- α-cristobalite SiO2(101) with 4.9 single silanols per nm², N atom (in a molecule with no bond to the surface; bonded to 2 C and Si; accepting an H bond from O) of intact adsorbed SiH3(NiPr2), coverage 0.61 per nm²: PBEsol ΔSCF on r2SCAN+rVV10 geometries (remark: its lab check passed, but had no case like this) core-level N 1s binding energy (from the vacuum level of the adsorbate-free surface, calibrated to one measured line) 404.27 eV
- β-Si3N4 (0001) facet functionalized with NH2 at 6.0/nm² and NH at 6.0/nm², surface N atom (bonded to 2 Si, and to Hf of the adsorbate; 1.4 Å below the adsorbate-free surface's top heavy atom) beside the adsorbed product of the step N-HfCl(NH2)2* + NH3 → N-Hf(NH2)3* + HCl (earlier: HfCl4 binds at N-H and loses Cl as HCl, then NH3 replaces the grafted group's Cl with NH2, releasing HCl (twice)), 0.67 nm⁻² coverage: r2SCAN ΔSCF on r2SCAN+rVV10 geometries (remark: its lab check passed, but had no case like this; the product may have lower forms) core-level N 1s binding energy (from the vacuum level of the adsorbate-free surface, calibrated to one measured line) 399.74 eV, core-level N 1s binding-energy shift (relative to the substrate's own line) -0.68 eV, initial-state part of the N 1s shift (relative to the substrate's own line) -0.55 eV, final-state (screening) part of the N 1s shift (relative to the substrate's own line) -0.13 eV